[DFT (r2SCAN)] (100) Hf2Ni2Zn3 surface (space group No. 12), 4.1 Å thin film: workfunction = 3.73 eV
[DFT (r2SCAN)] (110) NbAu surface (space group No. 123), 10.0 Å thin film: workfunction = 4.29 eV
[DFT (r2SCAN)] (10-10) CaMgPt2Al2 surface (space group No. 164), 15.2 Å thin film: workfunction = 4.23 eV
[HISS] (110) Ti2Rh surface (space group No. 139), 8.6 Å thin film: workfunction = 4.38 eV
[DFT (r2SCAN)] (110) Mg3La4Ge surface (space group No. 123), 8.3 Å thin film: workfunction = 3.23 eV
[DFT (PBEsol)] (010) Ag5Cu surface (space group No. 38), 7.0 Å thin film: workfunction = 4.35 eV
[r2SCAN+rVV10] (10-10) La3FeGa3Ge2 surface (space group No. 189), 18.5 Å thin film: workfunction = 2.91 eV
[DFT-LDA] In2PSb (space group Amm2), (110) surface, 9.1 Å film: workfunction = 4.59 eV
[vdW-DF-cx] (100) CaPd2GaGe surface (space group No. 129), 4.2 Å thin film: workfunction = 3.50 eV
[PBEsol+SOC] (010) CoNiB surface (space group No. 43), 4.6 Å thin film: workfunction = 5.38 eV
[DFT (r2SCAN)] (101) Fe5AlSi4 surface (space group No. 123), 8.1 Å thin film (remark: doubtful: this method may have relaxed the cell to another structure than the given one): workfunction = 4.77 eV
[DFT-LDA] (110) AgBi2F8 surface (space group No. 12), 7.0 Å thin film: workfunction = 7.05 eV